Calculations on Mo1 O6 Pb3 (C2/m) (-2% biaxial strain in the (001) plane) with HSE12s yield a theoretical band gap of 2.12 eV.